Calculated properties

DFT-PBEsol predicts that rutile TiO2 with 1 Al for Ti and 1 V for Ti in 8 formula units (lowest arrangement found, stress-free, space group P1, the ideal rutile cell's axes a ≤ b) (remark: the same calculation in r2SCAN+rVV10 missed its lab check; the cell is polar, so this may be a frozen ferroelectric's response; undoped rutile TiO2 comes out much too soft) has a frequency of the a-polarised soft phonon of 128 cm-1, a soft-mode frequency ω$_{s}$ in the b direction of 123 cm-1, a soft TO mode frequency for E ∥ c of 149 cm-1, a fractional soft-mode contribution to ε$_{ion}$ along a of 0.27, a ratio of the soft-mode dielectric strength to the ionic permittivity along b of 0.24 and a relative contribution of the soft mode to the lattice dielectric constant along c of 0.13. DFT-PBEsol gives anatase TiO2 with 1 Sc for Ti and 1 Ta for Ti in 8 formula units (lowest arrangement found, stress-free, space group P-42m, the ideal anatase cell's axes a ≤ b) (remark: the same calculation in r2SCAN+rVV10 missed its lab check) a frequency of the a-polarised soft phonon of 51 cm-1, a soft-mode frequency ω$_{s}$ in the b direction of 51 cm-1, a soft TO mode frequency for E ∥ c of 340 cm-1, a fractional soft-mode contribution to ε$_{ion}$ along a of 0.15, a ratio of the soft-mode dielectric strength to the ionic permittivity along b of 0.15 and a relative contribution of the soft mode to the lattice dielectric constant along c of 0.61.